[GW (G₀W₀@r²SCAN)] magnesium hexafluorostannate (space group R-3, rhombohedral), at 10 GPa: calculated band gap = 10.0 eV